Computed values

Calculations on BaBi2B2O7 [R32] with B1WC yield a calculated bandgap energy of 3.53 eV.

With PET-OMAD-S (machine-learned potential), we obtain for ordered Na$_{0.5}$Li$_{0.5}$NbS$_2$ [#164] a Hill shear modulus of 49.88 GPa, a Young's modulus E in the Hill approximation of 123.5 GPa, an elastic tensor component C$_{11}$ of 166.2 GPa, an elastic tensor component C$_{12}$ of 59.48 GPa, an elastic tensor component C$_{13}$ of 34.63 GPa and an elastic tensor component C$_{33}$ of 129.0 GPa.

Calculations on Lu$_2$SiSe [#166] with HSE06 (remark: doubtful: it includes the strain energy of another functional's geometry) yield an E$_{form}$ of -1.37 eV per atom.

With WC, we obtain for SnZn$_3$O [#221] a density of states within about 0.2 eV of the Fermi energy of 0.397 states/eV per atom.

With HSE06, we obtain for TaTi$_3$C [#221] a V/N of 14.9 Å³ per atom.

With HSE06, we obtain for AlZn$_5$Ag$_2$ [#139] (remark: doubtful: it includes the strain energy of another functional's geometry) an E$_{form}$ of 0.02 eV per atom.

Calculations on CaNi2AgZn2 [P-3m1] (on the lattice of CaAu2AgZn2) with r2SCAN (remark: without LO-TO splitting) yield a maximum zone-center phonon frequency (no LO-TO splitting) of 192 cm^-1.

Calculations on Ti$_2$ZrSe$_3$H$_3$I$_3$ [#8] with r2SCAN+D3(BJ) yield an E$_{form}$ of -1.01 eV per atom.

Calculations on scandium oxide [#71] (at the lattice parameters of Ti$_2$O$_3$) with vdW-DF3-opt2 yield a calculated smallest valence-to-conduction band gap at the same k-point of 3.126 eV. When unstrained Sc2O3 (cubic, Ia-3) is measured, the band gap is 6.0 eV.

Calculations on PtPdSb [#216] with LDA yield a density of states within about 0.2 eV of the Fermi energy of 0.615 states/eV per atom and a ⟨v$_F$⟩ of 6.896 10⁵ m/s.

With MACE-MPA-0 (machine-learned potential), we obtain for Al6Si5 [R-3c] (-2.4% biaxial strain in the (0001) plane) (remark: without LO-TO splitting) a maximum zone-center phonon frequency (no LO-TO splitting) of 389 cm^-1.

With PBEsol+DMFT, we obtain for ZnMnIn$_2$F$_6$ [#225] a largest long-lived d-shell local moment in the paramagnetic state of 4.912 μB and a maximum instantaneous local moment of a d shell of 4.921 μB.